With r2SCAN with HSE06 band edges, we obtain for an Ir electrode on SiO₂ (remark: a learned potential made the glass; doubtful) a p-type barrier height of 4.35 eV.